Calculated properties

formula & theory & remark & result \\
\hline
Si0.23As0.11Te0.08Se0.58 glass & r²SCAN with HSE06's shift & a learned potential made the glass; this method failed a lab check: Tauc gap, between like materials & calculated Tauc optical gap 2.015 eV \\
amorphous Si95P5 oxide & r²SCAN with HSE06's shift & a learned potential made the glass & calculated Tauc optical gap 7.590 eV; index of refraction at 633 nm 1.464 \\
Ge0.16Sb0.24Se0.6 glass & r²SCAN with HSE06's shift & a learned potential made the glass; this method failed a lab check: Tauc gap, between like materials & calculated Tauc optical gap 1.389 eV \\
Si0.45B0.3Ge0.25O1.85 glass & r²SCAN with HSE06's shift & a learned potential made the glass & calculated Tauc optical gap 6.297 eV; index of refraction at 633 nm 1.488 \\
Hf0.51Ta0.49O2.24 glass & r²SCAN with HSE06's shift & a learned potential made the glass & calculated Tauc optical gap 4.729 eV; index of refraction at 633 nm 2.135 \\
Si0.62Al0.28Mg0.1O1.76 glass & r²SCAN with HSE06's shift & a learned potential made the glass & calculated Tauc optical gap 6.382 eV; index of refraction at 633 nm 1.549 \\
Si0.53Ca0.47O1.53 glass & r²SCAN with HSE06's shift & a learned potential made the glass & calculated Tauc optical gap 6.402 eV; index of refraction at 633 nm 1.632 \\
Si0.53Al0.33Mg0.14O1.7 glass & r²SCAN with HSE06's shift & a learned potential made the glass & calculated Tauc optical gap 6.309 eV; index of refraction at 633 nm 1.566 \\
amorphous Al55Hf34Mg11 oxynitride with 5% N & r²SCAN with HSE06's shift & a learned potential made the glass & calculated Tauc optical gap 5.282 eV; index of refraction at 633 nm 1.881 \\
La0.59Hf0.41O1.71 glass & r²SCAN with HSE06's shift & a learned potential made the glass & calculated Tauc optical gap 5.249 eV; index of refraction at 633 nm 2.066 \\
amorphous Si62Li21Al17 oxide & r²SCAN with HSE06's shift & a learned potential made the glass & calculated Tauc optical gap 6.954 eV; index of refraction at 633 nm 1.505 \\
Sb0.51Se0.49 glass & r²SCAN with HSE06's shift & a learned potential made the glass; this method failed a lab check: Tauc gap, between like materials & calculated Tauc optical gap 0.863 eV \\
aluminum hafnium magnesium silicon oxynitride glass (Hf/(Al+Hf+Mg+Si) = 0.26, Mg/(Al+Hf+Mg+Si) = 0.21, Si/(Al+Hf+Mg+Si) = 0.05, N/(N+O) = 0.43) & r²SCAN with HSE06's shift & a learned potential made the glass & calculated Tauc optical gap 3.916 eV; index of refraction at 633 nm 2.001 \\
amorphous Ge31Sb23Te30Se16 & r²SCAN with HSE06's shift & a learned potential made the glass; this method failed a lab check: Tauc gap, between like materials & calculated Tauc optical gap 0.444 eV \\
Sb0.37Te0.63 glass & r²SCAN with HSE06's shift & a learned potential made the glass; this method failed a lab check: Tauc gap, between like materials & calculated Tauc optical gap 0.666 eV \\
amorphous As49Te30Se21 & r²SCAN with HSE06's shift & a learned potential made the glass; this method failed a lab check: Tauc gap, between like materials & calculated Tauc optical gap 0.965 eV \\
amorphous Ta57Si30Al13 oxide & r²SCAN with HSE06's shift & a learned potential made the glass & calculated Tauc optical gap 4.971 eV; index of refraction at 633 nm 1.819 \\
Ga0.05Ge0.26As0.17Se0.52 glass & r²SCAN with HSE06's shift & a learned potential made the glass; this method failed a lab check: Tauc gap, between like materials & calculated Tauc optical gap 1.278 eV \\
Ta0.66Nb0.2Si0.07Zr0.07O2.43 glass & r²SCAN with HSE06's shift & a learned potential made the glass & calculated Tauc optical gap 4.362 eV; index of refraction at 633 nm 2.046 \\
amorphous Ta77Sc16Hf7 oxide & r²SCAN with HSE06's shift & a learned potential made the glass & calculated Tauc optical gap 4.737 eV; index of refraction at 633 nm 2.118 \\
Ge0.26Sb0.29Te0.24Se0.21 glass & r²SCAN with HSE06's shift & a learned potential made the glass; this method failed a lab check: Tauc gap, between like materials & calculated Tauc optical gap 0.568 eV \\
amorphous La71Zr29 oxynitride with 31% N & r²SCAN with HSE06's shift & a learned potential made the glass & calculated Tauc optical gap 3.222 eV; index of refraction at 633 nm 2.326 \\
amorphous La30Zr27Ta25Al18 oxide & r²SCAN with HSE06's shift & a learned potential made the glass & calculated Tauc optical gap 5.163 eV; index of refraction at 633 nm 2.034 \\
Hf0.68La0.19Al0.07Zr0.06O1.87 glass & r²SCAN with HSE06's shift & a learned potential made the glass & calculated Tauc optical gap 5.401 eV; index of refraction at 633 nm 2.076 \\
Si0.59B0.27Li0.08P0.06O1.78 glass & r²SCAN with HSE06's shift & a learned potential made the glass & calculated Tauc optical gap 7.918 eV; index of refraction at 633 nm 1.482 \\
Ge0.67Ta0.16Ti0.1Al0.07O2.04 glass & r²SCAN with HSE06's shift & a learned potential made the glass & calculated Tauc optical gap 4.925 eV; index of refraction at 633 nm 1.778 \\
As0.27Se0.34S0.39 glass & r²SCAN with HSE06's shift & a learned potential made the glass; this method failed a lab check: Tauc gap, between like materials & calculated Tauc optical gap 1.784 eV \\
Ta0.74Ti0.26O2.37 glass & r²SCAN with HSE06's shift & a learned potential made the glass & calculated Tauc optical gap 4.408 eV; index of refraction at 633 nm 2.167 \\
silicon boron calcium oxynitride glass (B/(Si+B+Ca) = 0.25, Ca/(Si+B+Ca) = 0.15, N/(N+O) = 0.13) & r²SCAN with HSE06's shift & a learned potential made the glass & calculated Tauc optical gap 5.934 eV; index of refraction at 633 nm 1.589 \\
Al0.78B0.1Li0.07Si0.05O1.46 glass & r²SCAN with HSE06's shift & a learned potential made the glass & calculated Tauc optical gap 5.842 eV; index of refraction at 633 nm 1.637 \\
lanthanum yttrium barium silicon oxynitride glass (Y/(La+Y+Ba+Si) = 0.17, Ba/(La+Y+Ba+Si) = 0.14, Si/(La+Y+Ba+Si) = 0.14, N/(N+O) = 0.44) & r²SCAN with HSE06's shift & a learned potential made the glass & calculated Tauc optical gap 2.941 eV; index of refraction at 633 nm 2.290 \\
amorphous Ge47S53 & r²SCAN with HSE06's shift & a learned potential made the glass; this method failed a lab check: Tauc gap, between like materials & calculated Tauc optical gap 1.126 eV \\